DFT results

HSE06 hybrid DFT run on GaN5Sr6 (space group P63/mcm), (0001) surface, terminated by a half-occupied layer of Sr, with 2 N beneath, from the bulk band edges (remark: The ionisation energy lies outside the usual range, so it may be wrong) finished: E_vac − E_CBM = 1.17 eV
r²SCAN with HSE06 band edges run on CaF6Sn (space group R-3), F_{i} finished: ε(+1/0) − Ev = 1.28 eV, Ec − ε(+1/0) = 6.87 eV, ε(0/-1) − Ev = 2.97 eV, Ec − ε(0/-1) = 5.18 eV
r2SCAN meta-GGA run on Ge2LaPd2 (space group I4/mmm), (001) surface, La-terminated, with Ge beneath finished: work function φ = 2.26 eV
r2SCAN meta-GGA run on BLiO3Sr (space group P21/c), (10-1) surface, LiO-terminated, with O beneath finished: computed surface gap = 4.29 eV
r²SCAN with HSE06 band edges run on CdN8Na4U3 (space group R-3m), V_{Cd}, in equilibrium with the phases into which the crystal would decompose (remark: further charges may be stable) finished: formation energy with the Fermi level at midgap = 2.01 eV
r²SCAN with HSE06 band edges run on CaO21P6Ta2 (space group C2/m), Ca_{Ta}, site 4g at 0 0.24 0, in the growth that favours it most (remark: further charges may be stable) finished: ΔEf(q = 0) with the Fermi energy at the VBM = 6.09 eV, ΔEf(q = -1) with the Fermi energy at the VBM = 7.65 eV, ΔEf(q = -2) with the Fermi energy at the VBM = 9.52 eV, ΔEf(q = -3) with the Fermi energy at the VBM = 11.95 eV
r2SCAN meta-GGA run on rock-salt rubidium fluoride (space group Fm-3m), (210) surface, terminated by a half-occupied layer of RbF, with RbF beneath, from the bulk band edges finished: valence band maximum below the vacuum level = 6.20 eV
r²SCAN with HSE06 band edges run on HgMg2S3 (space group Fdd2), Al_{Mg}, site 8a at 0 0 0, in the growth that favours it most (remark: further charges may be stable) finished: formation energy with the Fermi level at midgap = -0.36 eV
r²SCAN+rVV10 run on mitrofanovite Pt3Te4, isolated Ba solute atom (remark: it replaces Te) finished: enthalpy of dissolution per solute atom at saturation = 1.46 eV, solute-induced volume change = 10.4 Å³ per solute atom
HSE06 hybrid DFT run on CdHgO2 (space group C2/m), La_{Hg} (remark: The perfect crystal gains by a distortion that a defect or a carrier set off in the larger supercell, so it is probably unstable at 0 K, and these numbers are for the undistorted form) finished: ε(+1/0) − Ev = 1.91 eV, Ec − ε(+1/0) = 0.07 eV
r²SCAN+rVV10 with HSE06 band edges run on beta-GeSe2 (space group P21/c), O on Se's site, site 4e at 0.43 0.17 0.4 finished: ε(0/-2) − Ev = 2.32 eV, Ec − ε(0/-2) = 0.12 eV
r²SCAN+rVV10 run on AlAs2In (space group R3m) finished: distance to the convex hull = 25 meV per atom, E_coh per atom = 3.59 eV atom⁻¹, crystal density = 4.79 g/cc